Relaxed structures from a DFT study of the gas-phase insertion TaH3Cp2 + SiCl2 → TaH2(SiHCl2)Cp2

They can include metastable forms and fragments. Learned potentials proposed many of the starting structures.

A free molecule (10 C, 2 Cl, 13 H, 1 Si and 1 Ta atoms, singlet), relaxed in ωB97X-D3(BJ):
27
pbc="F F F"
Ta -0.284 0.085 -0.198
C -0.185 -2.061 -1.224
H 0.192 -2.178 -2.239
C 0.594 -2.101 -0.027
H 1.668 -2.264 0.039
C -0.283 -1.925 1.076
H -0.009 -1.987 2.127
C -1.602 -1.751 0.554
H -2.496 -1.572 1.147
C -1.54 -1.861 -0.861
H -2.384 -1.791 -1.544
C 1.913 0.721 -0.777
H 2.752 0.054 -0.586
C 1.426 1.709 0.122
H 1.871 1.969 1.08
C 0.329 2.367 -0.517
H -0.27 3.167 -0.087
C 0.171 1.812 -1.816
H -0.568 2.116 -2.554
C 1.138 0.788 -1.973
H 1.271 0.169 -2.859
Cl 1.589 0.134 3.226
Si -0.182 0.745 2.228
H -0.198 2.199 2.523
Cl -1.655 -0.026 3.489
H -1.718 0.527 -1.093
H -1.54 0.954 0.746

The reactants' complex (10 C, 2 Cl, 13 H, 1 Si and 1 Ta atoms, singlet), relaxed in ωB97X-D3(BJ):
27
pbc="F F F"
Ta -0.341 0.214 -0.177
C 0.359 -2.063 -0.027
H 1.413 -2.305 0.104
C -0.331 -1.894 -1.267
H 0.098 -2.009 -2.262
C -1.687 -1.59 -0.98
H -2.48 -1.44 -1.71
C -1.829 -1.533 0.437
H -2.742 -1.315 0.987
C -0.569 -1.86 1.016
H -0.354 -1.91 2.081
C 0.309 1.843 -1.802
H -0.352 2.147 -2.611
C 0.397 2.455 -0.516
H -0.195 3.297 -0.162
C 1.433 1.801 0.207
H 1.758 2.05 1.216
C 1.949 0.758 -0.594
H 2.736 0.066 -0.3
C 1.255 0.786 -1.842
H 1.436 0.126 -2.69
H -1.701 1.133 0.465
H -1.625 0.703 -1.226
H -0.3 0.57 1.614
Cl -1.016 -0.41 4.085
Si 0.375 0.88 3.124
Cl 2.003 -0.5 2.83
